Computed values

We ran vdW-DF3-opt2 on rhombohedral Hf₃Si₃N₈ (space group No. 166) (remark: without LO-TO splitting) and found that its highest zone-center phonon frequency is 891 cm⁻¹.
When tetragonal TaNi (space group No. 129) is calculated with AM05, the lowest optical phonon at the zone centre (negative if imaginary) is 142.0 cm⁻¹.